Computed values

DFT-r2SCAN gives RhBaCsO3 (C2/m) a spacing between the uppermost valence band and the next one of like spin of 0.08 eV.
DFT-r2SCAN predicts that Ga2V3Nb (C2/m) has a formation energy from the elements of -0.21 eV per atom.
DFT-r2SCAN gives AlFe14Cr (P4/mmm) a resistivity–mean free path product along the worst axis of 14.2 ×10⁻¹⁶ Ω m² and a spin polarization of the current of 67 %.
r2SCAN+rVV10 predicts that AmAgFr2Br6 (Fm-3m) has an electric field gradient (EFG) V_zz at francium nuclei of -0.66 ×10²¹ V/m², a quadrupole asymmetry parameter for francium of 0.04, an electric field gradient (EFG) V_zz at silver nuclei of -0.27 ×10²¹ V/m², a quadrupole asymmetry parameter for silver of 0.39, an electric field gradient (EFG) V_zz at bromine nuclei of 13.5 ×10²¹ V/m² and a quadrupole asymmetry parameter for bromine of 0.10.